Calculated properties

compound	system	functional	remark	initial-state ΔBE(Ga 1s) vs. the Ga mean in the defect-free film [eV]	initial-state chemical shift of the Ga 1s XPS binding energy from the same atom's defect-free value [eV]
amorphous Ga-Zn oxide (Ga:Zn = 5:1)	Ga atom (bonded to 4 O and 1 H; to 5 O without the defect; 2.02 Å from the defect) at an O vacancy holding one H (charge +1; as H on metal; the missing O was bonded to 3 Ga; nearest metals Ga at 1.9 Å, Ga at 2.0 Å, Ga at 2.1 Å, Ga at 3.0 Å and Ga at 3.5 Å)	r2SCAN	not checked against measurements; a learned potential made the glass; without the cell's charged background, about 0.2 eV higher per unit of positive charge; with the core hole its sign may differ	0.63	0.58